Within r2SCAN+rVV10, halite-type Ga0.75Sc0.25N with aluminum replacing 50% of the host cations (fully relaxed Al24Sc12Ga12N48 supercell, one special quasi-random structure) is found to have a mean Bader charge of Al of 2.52 e, a mean Bader charge of Sc of 1.90 e, a mean Bader charge of Ga of 1.73 e and a mean Bader charge of N of -2.17 e. Within r2SCAN+rVV10, In-doped monoclinic HfO2 (P21/c) with In on 6.25% of cation sites and charge-compensating vacancies on 1.56% of O sites (lattice-matched to the polar phase's (001) plane under +2% biaxial strain, own minimum-energy orientation, cation disorder from a single Hf30In2O63 SQS) is found to have a volume per cation site of 34.56 Å³ and a mean in-plane stress (positive if tensile) of 0.0 GPa. Within r2SCAN-D4/SMD//B3LYP-D4 with no outer waters and a literature proton hydration energy, the deprotonation of aqueous [Mo(H2O)6]³⁺ to give [Mo(OH)(H2O)5]²⁺ and H⁺ (remark: the same calculation in ωB97M-V/SMD missed its lab check; the method's mean absolute error on like measurements is 4.0 log units) is found to have a pKa at 25 °C of -2.1. Within HSE06 on r2SCAN geometries, an O atom (bonded to 2 In and 1 Ga; 3.12 Å from the defect) at interstitial H (charge -1; as H on metal; nearest metals Ga at 1.6 Å, Ga at 2.5 Å, Ga at 2.5 Å, In at 2.9 Å and Ga at 3.2 Å) in amorphous indium gallium oxide with an atomic In:Ga ratio of 1:1 (remark: such values missed their lab check; a learned potential made the glass; usually not the lowest form at this charge) is found to have a quadrupole coupling C_Q of ¹⁷O of 5.91 MHz.